First-principles data

Task: estimate the HSE06 result for Si3Ge2Sn (I-4m2).
Answer: volume 23 Å³ per atom